LDA predicts that HgZn₂CoMg₂ (C2/m) has a near-Fermi-level density of states (DOS, window half-width ≈ 0.2 eV) of 0.516 states/eV per atom.

LAK gives Cs₂SeI₄ (I4/mmm) (remark: doubtful) a mh* (harmonic average over directions) of 4.508 m_0.